[HSE06] cubic NaBaSrO6At [F-43m, no. 216]: conduction-band effective mass = 0.46 m_e
[PBEsol] monoclinic ZnInGaSe2Te2 [C2, no. 5] (remark: doubtful: the result may have an error that comes from the set-up or the analysis): conduction-band effective mass = 0.15 m_e
[r²SCAN+D3(BJ)] CrS2 [R3m], sheet, 2 layers: conduction-band effective mass = 0.83 m_e
[PBEsol] SrCaPd2O6 [Amm2]: conduction-band effective mass = 1.07 m_e